Simulation summary

compound & symmetry & system & functional & result \\
\hline
Fe6Co2Al & P-3m1 & j: 1.0, double counting: fixed, bands: r2scan, kelvin: 600 & r²SCAN+DMFT at 600 K with J = 1 eV and a fixed double counting & magnetic ions' share of the states at the poorer edge of the gap by DMFT, taken as 0 if there is no gap or a wide band sets it 0.00 % \\
Be3CO & R-3 & - & r2SCAN & net magnetic moment 0.0 μB/atom \\